Q: What does HSE12s give for VWRhPt in Pmmm?
A: The volume is 14.0 Å3/atom.

Task: estimate the PBEsol result for Rb2K2Sr3CaSb4 in Fmm2.
Answer: volume 42.5 Å3/atom